## Sc4CN (space group #12)
MACE-MPA-0 (machine-learned potential) results
remark: without LO-TO splitting
top zone-centre optical mode: 504 1/cm

## Ga3PtBa (space group #107)
GGA-PBEsol results
remark: without LO-TO splitting
top zone-centre optical mode: 185 1/cm

## InZrTe (space group #139)
GGA-PBEsol results
remark: without LO-TO splitting
top zone-centre optical mode: 206 1/cm

## InAuTe2 (space group #4)
GGA-PBEsol results
remark: without LO-TO splitting
top zone-centre optical mode: 175 1/cm

## ScAsSe (space group #62)
GGA-PBEsol results
remark: without LO-TO splitting
top zone-centre optical mode: 290 1/cm

## AgAuHf (space group #129)
GGA-PBEsol results
remark: without LO-TO splitting
top zone-centre optical mode: 163 1/cm

## Ti2CAs (space group R-3m)
GGA-PBEsol results
remark: without LO-TO splitting
top zone-centre optical mode: 597 1/cm

## InNb4B2P (space group #187)
PET-OMAD-S (machine-learned potential) results
remark: without LO-TO splitting
top zone-centre optical mode: 636 1/cm

## Ga5Ge (space group Cmmm)
GGA-PBEsol results
remark: without LO-TO splitting
top zone-centre optical mode: 164 1/cm

## TiTa4C5 (space group #71)
MACE-MPA-0 (machine-learned potential) results
remark: without LO-TO splitting
top zone-centre optical mode: 651 1/cm

## Mo4W2Ta (space group #8)
EAM (force field) results
remark: without LO-TO splitting
top zone-centre optical mode: 253 1/cm

## V2Rh3 (space group Immm)
PET-MAD-S 1.6 (machine-learned potential) results
remark: without LO-TO splitting
top zone-centre optical mode: 255 1/cm

## In2ScN3 (space group #156)
GGA-PBEsol results
remark: without LO-TO splitting
top zone-centre optical mode: 615 1/cm

## InPd8 (space group #139)
GGA-PBEsol results
remark: without LO-TO splitting
top zone-centre optical mode: 199 1/cm

## Pd2SrSb (space group #62)
GGA-PBEsol results
remark: without LO-TO splitting
top zone-centre optical mode: 213 1/cm

## BaMg2Ag4Zn (space group R-3m)
PET-OMAD-S (machine-learned potential) results
remark: without LO-TO splitting
top zone-centre optical mode: 247 1/cm

## Cu2LiCsBr4 (space group #23)
PET-OMat-S+D3(BJ) (machine-learned potential) results
remark: without LO-TO splitting
top zone-centre optical mode: 314 1/cm

## PdIrBaO6 (space group #149)
GGA-PBEsol results
remark: without LO-TO splitting
top zone-centre optical mode: 669 1/cm

## SnGeBi4Te8 (space group Cm)
MACE-MPA-0+D3(BJ) (machine-learned potential) results
remark: without LO-TO splitting
top zone-centre optical mode: 171 1/cm

## Zn3Hg2Se3Te2 (space group #160)
Stillinger-Weber (force field) results
remark: without LO-TO splitting
top zone-centre optical mode: 312 1/cm

## SnCuBaSb (space group #63)
GGA-PBEsol results
remark: without LO-TO splitting
top zone-centre optical mode: 178 1/cm

## Hf3PTe3 (space group #11)
GGA-PBEsol results
remark: without LO-TO splitting
top zone-centre optical mode: 407 1/cm

## Mo2WV2 (space group #166)
MACE-MPA-0 (machine-learned potential) results
remark: without LO-TO splitting
top zone-centre optical mode: 259 1/cm

## TaMoReS6 (space group Cm)
PET-OMAD-S+D3(BJ) (machine-learned potential) results
remark: without LO-TO splitting
top zone-centre optical mode: 432 1/cm